tetragonal barium tin fluoride Ba₄Sn₂F [I4/mmm, no. 139] by r²SCAN → interband part of Im ε(ω) at a photon energy of 0.5 eV 11, interband part of Im ε(ω) at a photon energy of 0.75 eV 9.2, interband part of Im ε(ω) at a photon energy of 1 eV 3.2, interband part of Im ε(ω) at a photon energy of 1.25 eV 3.5, interband part of Im ε(ω) at a photon energy of 1.5 eV 10, interband part of Im ε(ω) at a photon energy of 2 eV 9.4
Zr4PdC2 [Cmcm] by r²SCAN → interband part of Im ε(ω) at a photon energy of 3 eV 12, interband part of Im ε(ω) at a photon energy of 5 eV 10
Sc6PdCu5 [Cmmm] by r²SCAN → interband part of Im ε(ω) at a photon energy of 3 eV 7.3, interband part of Im ε(ω) at a photon energy of 5 eV 8.4
monoclinic La₄SiAsSe₂ [P2/m, no. 10] by r2SCAN+rVV10 → interband part of Im ε(ω) at a photon energy of 3 eV 7.6, interband part of Im ε(ω) at a photon energy of 5 eV 7.7
orthorhombic La₃Ni₆Zn₅ intermetallic [Immm, no. 71] by r²SCAN → interband part of Im ε(ω) at a photon energy of 0.5 eV 87, interband part of Im ε(ω) at a photon energy of 0.75 eV 48, interband part of Im ε(ω) at a photon energy of 1 eV 35, interband part of Im ε(ω) at a photon energy of 1.25 eV 28, interband part of Im ε(ω) at a photon energy of 1.5 eV 25, interband part of Im ε(ω) at a photon energy of 2 eV 22
tetragonal rhodium niobium silicide Rh₂NbSi [P4/mmm, no. 123] by r²SCAN → interband part of Im ε(ω) at a photon energy of 3 eV 21, interband part of Im ε(ω) at a photon energy of 5 eV 12
orthorhombic calcium copper gold germanide Ca₃CuAu₆Ge₄ [Imm2, no. 44] by r²SCAN → interband part of Im ε(ω) at a photon energy of 3 eV 14, interband part of Im ε(ω) at a photon energy of 5 eV 5.6
rhombohedral scandium hafnium zirconium nitride Sc₄HfZr₃N₈ [R3̄m, no. 166] by r²SCAN → interband part of Im ε(ω) at a photon energy of 3 eV 2.1, interband part of Im ε(ω) at a photon energy of 5 eV 5.3
rhombohedral Mg₂GeBi [R3m, no. 160] by r2SCAN+rVV10 → interband part of Im ε(ω) at a photon energy of 3 eV 21, interband part of Im ε(ω) at a photon energy of 5 eV 6.5
tetragonal scandium nickel copper carbide Sc₂NiCuC [P4/mmm, no. 123] by r²SCAN → interband part of Im ε(ω) at a photon energy of 3 eV 9.1, interband part of Im ε(ω) at a photon energy of 5 eV 7.4
hexagonal HoAuIn intermetallic [P6̄2m, no. 189] by r²SCAN → interband part of Im ε(ω) at a photon energy of 3 eV 17, interband part of Im ε(ω) at a photon energy of 5 eV 5.6
cubic CrMnFeGa intermetallic [F4̄3m, no. 216] by r²SCAN → interband part of Im ε(ω) at a photon energy of 3 eV 19, interband part of Im ε(ω) at a photon energy of 5 eV 7.8
Sc6MgAl5 [Cmmm] by r²SCAN → interband part of Im ε(ω) at a photon energy of 3 eV 12, interband part of Im ε(ω) at a photon energy of 5 eV 6.3
WMoNi6 [Pmm2] by r²SCAN → interband part of Im ε(ω) at a photon energy of 0.5 eV 31, interband part of Im ε(ω) at a photon energy of 0.75 eV 31, interband part of Im ε(ω) at a photon energy of 1 eV 44, interband part of Im ε(ω) at a photon energy of 1.25 eV 43, interband part of Im ε(ω) at a photon energy of 1.5 eV 47, interband part of Im ε(ω) at a photon energy of 2 eV 43
La2Al3Ge [R-3m] by r²SCAN → interband part of Im ε(ω) at a photon energy of 0.5 eV 75, interband part of Im ε(ω) at a photon energy of 0.75 eV 58, interband part of Im ε(ω) at a photon energy of 1 eV 39, interband part of Im ε(ω) at a photon energy of 1.25 eV 36, interband part of Im ε(ω) at a photon energy of 1.5 eV 37, interband part of Im ε(ω) at a photon energy of 2 eV 25
orthorhombic Ag₂BrF₂ [Immm, no. 71] by r²SCAN → interband part of Im ε(ω) at a photon energy of 0.5 eV 0.96, interband part of Im ε(ω) at a photon energy of 0.75 eV 3.5, interband part of Im ε(ω) at a photon energy of 1 eV 7.3, interband part of Im ε(ω) at a photon energy of 1.25 eV 5.0, interband part of Im ε(ω) at a photon energy of 1.5 eV 5.9, interband part of Im ε(ω) at a photon energy of 2 eV 1.6
La6AgIn5 [Cmmm] by r²SCAN → interband part of Im ε(ω) at a photon energy of 0.5 eV 34, interband part of Im ε(ω) at a photon energy of 0.75 eV 30, interband part of Im ε(ω) at a photon energy of 1 eV 45, interband part of Im ε(ω) at a photon energy of 1.25 eV 37, interband part of Im ε(ω) at a photon energy of 1.5 eV 28, interband part of Im ε(ω) at a photon energy of 2 eV 19
NbPd8 [I4/mmm] by r²SCAN → interband part of Im ε(ω) at a photon energy of 3 eV 20, interband part of Im ε(ω) at a photon energy of 5 eV 5.4
tetragonal MgHf₂Pd₉ intermetallic [P4/mmm, no. 123] by r²SCAN → interband part of Im ε(ω) at a photon energy of 0.5 eV 39, interband part of Im ε(ω) at a photon energy of 0.75 eV 12, interband part of Im ε(ω) at a photon energy of 1 eV 7.3, interband part of Im ε(ω) at a photon energy of 1.25 eV 7.9, interband part of Im ε(ω) at a photon energy of 1.5 eV 14, interband part of Im ε(ω) at a photon energy of 2 eV 33
tetragonal CaMg₄Sn₃ intermetallic [P4/mmm, no. 123] by r²SCAN → interband part of Im ε(ω) at a photon energy of 3 eV 28, interband part of Im ε(ω) at a photon energy of 5 eV 4.7
tetragonal La₂Pd₅Sn₂ intermetallic [P4/mmm, no. 123] by r²SCAN → interband part of Im ε(ω) at a photon energy of 0.5 eV 26, interband part of Im ε(ω) at a photon energy of 0.75 eV 16, interband part of Im ε(ω) at a photon energy of 1 eV 19, interband part of Im ε(ω) at a photon energy of 1.25 eV 39, interband part of Im ε(ω) at a photon energy of 1.5 eV 22, interband part of Im ε(ω) at a photon energy of 2 eV 17
PaPt3 [P63/mmc] by r²SCAN → interband part of Im ε(ω) at a photon energy of 3 eV 17, interband part of Im ε(ω) at a photon energy of 5 eV 17
rhombohedral thorium iridium bromide Th₂IrBr₂ [R3̄m, no. 166] by r2SCAN+rVV10 → interband part of Im ε(ω) at a photon energy of 3 eV 4.8, interband part of Im ε(ω) at a photon energy of 5 eV 6.5
rhombohedral Sc₄Ni₂PdCu intermetallic [R3̄m, no. 166] by r²SCAN → interband part of Im ε(ω) at a photon energy of 3 eV 8.4, interband part of Im ε(ω) at a photon energy of 5 eV 9.0